Within RPBE//rev-vdW-DF2, the reaction Mo(PhMe)2(g) + 14 H2O(g) → Mo(s) + 14 CO(g) + 22 H2(g) (remark: this method missed its lab check, putting depositions too far uphill) is found to have a reaction energy (electronic) of 20.85 eV, a free energy change of the reaction at 200 °C, 1 bar of each gas of 2.77 eV, a free energy change of the reaction at 300 °C, 1 bar of each gas of -0.02 eV and a free energy change of the reaction at 400 °C, 1 bar of each gas of -2.85 eV.
Within r²SCAN+rVV10//rev-vdW-DF2, the reaction Ru(MeCp)2(g) + 12 H2(g) → Ru(s) + 5/2 C2H4(g) + 7 CH4(g) (remark: this method missed its lab check, putting depositions too far uphill) is found to have a reaction energy (electronic) of -7.90 eV, a free energy change of the reaction at 200 °C, 1 bar of each gas of -5.00 eV, a free energy change of the reaction at 300 °C, 1 bar of each gas of -4.75 eV and a free energy change of the reaction at 400 °C, 1 bar of each gas of -4.46 eV.
Within r²SCAN+rVV10//rev-vdW-DF2, the reaction Ir(CH2CHCHCH2)Cp(g) + 18 HCOOH(g) → Ir(s) + 27 CO(g) + 29/2 H2(g) + 9 H2O(g) (remark: this method missed its lab check, putting depositions too far uphill) is found to have a reaction energy (electronic) of 29.69 eV, a free energy change of the reaction at 200 °C, 1 bar of each gas of 3.93 eV, a free energy change of the reaction at 300 °C, 1 bar of each gas of -0.52 eV and a free energy change of the reaction at 400 °C, 1 bar of each gas of -4.98 eV.
the reaction Rh(hfac)(CO)2(g) + 2 NH3(g) → Rh(s) + CF3CHO(g) + 2 HCN(g) + 3 CO(g) + 1/2 H2(g) + 3 HF(g) (hfac: hexafluoroacetylacetonate) was studied in rev-vdW-DF2 (remark: this method missed its lab check, putting depositions too far uphill), where its reaction energy (electronic) equals 5.38 eV, its free energy change of the reaction at 200 °C, 1 bar of each gas equals -0.09 eV, its free energy change of the reaction at 300 °C, 1 bar of each gas equals -1.09 eV and its free energy change of the reaction at 400 °C, 1 bar of each gas equals -2.10 eV.
the reaction 1/2 [NiCl2]2(g) + 6 SiH3Cl(g) → NiSi2(s) + 4 SiCl2(g) + 9 H2(g) was studied in rev-vdW-DF2 (remark: this method missed its lab check, putting depositions too far uphill), where its reaction energy (electronic) equals 1.42 eV, its free energy change of the reaction at 200 °C, 1 bar of each gas equals -2.58 eV, its free energy change of the reaction at 300 °C, 1 bar of each gas equals -3.31 eV and its free energy change of the reaction at 400 °C, 1 bar of each gas equals -4.06 eV.
the reaction Mo(N(CH3)2)4(g) + 2 SiH4(g) → MoSi2(s) + 4 CH3NCH2(g) + 6 H2(g) was studied in rev-vdW-DF2 (remark: this method missed its lab check, putting depositions too far uphill), where its reaction energy (electronic) equals 1.41 eV, its free energy change of the reaction at 200 °C, 1 bar of each gas equals -3.76 eV, its free energy change of the reaction at 300 °C, 1 bar of each gas equals -4.67 eV and its free energy change of the reaction at 400 °C, 1 bar of each gas equals -5.60 eV.